Computed values

With r2SCAN, we obtain for an extra Zn atom in amorphous Al3O3N (charge +2, mean over cells' lowest sites) (remark: this method missed its lab check; a learned potential made the glass) a distance between Zn and the closest atom of 1.94 Å.